First-principles data

Compound, System, Theory, Remark, BE(Hf 4f7/2) relative to E_vac of the surface prior to adsorption (single-line experimental calibration) [eV]
"fluorinated monoclinic HfO2(-111), with 18.3 F per nm²", "surface Hf atom (bonded to 3 O and 4 F, and to F of the adsorbate; 2.1 Å below the adsorbate-free surface's top heavy atom) beside intact adsorbed XeF2, coverage 0.76 per nm²", HSE06 ΔSCF on r2SCAN+rVV10 geometries, "its lab check passed, but had no case like this; the surface is metastable, as it has a lower form; its calibration, in a metal, may not carry over; a bond of the surface opens; less sure for a transition metal in a compound", 24.96